Computed values

Calculations on Ba<sub>5</sub>Sb<sub>4</sub> [Cmce] with hybrid DFT (HSE06) yield a theoretical E<sub>g</sub> of 0.73 eV. Calculations on GaSiO<sub>3</sub> [I4<sub>1</sub>/a] with DFT (r2SCAN) yield a V/N of 15.7 Å³/atom. With G0W0 from PBEsol, we obtain for V4AlSn [Cmmm] (start: PBEsol) an electron lifetime at 2 eV (G0W0 on PBEsol) of 5.8 fs, a PBEsol+G₀W₀ inelastic mean free path (IMFP) of 2 eV electrons of 1.37 nm, a G0W0/PBEsol hot-hole lifetime at 2 eV of 3.3 fs, a hole λ<sub>inel</sub> (2 eV, G₀W₀ on PBEsol) of 0.9 nm and a PBEsol+G₀W₀ inelastic mean free path (IMFP) of 5 eV electrons of 0.8 nm. With DFT (PBEsol), we obtain for CuAlTeSe [Cc] (temperature: 300) a lattice thermal conductivity along the most conductive direction at 300 K from the Boltzmann transport equation with PBEsol of 7.88 W m⁻¹ K⁻¹, an average κ<sub>L</sub> at 300 K without isotope scattering (PBEsol, phonon BTE) of 7.50 W m⁻¹ K⁻¹, a PBEsol-BTE ratio of four-phonon to total scattering for heat-transporting modes at T = 300 K of 16.0 %, a mean free path at which the normalised cumulative κ<sub>ph</sub> reaches 0.5 at 300 K in PBEsol BTE calculations of 145.4 nm, an a-axis lattice thermal conductivity at 300 K (BTE, PBEsol) of 7.43 W m⁻¹ K⁻¹ and a PBEsol phonon thermal conductivity in the b direction at 300 K from Boltzmann transport theory of 6.95 W m⁻¹ K⁻¹.